DFT results

Rb4AuICl2 (P2/m); PBEsol; average high-frequency dielectric constant 2.875; static refractive index n(0) averaged over directions 1.696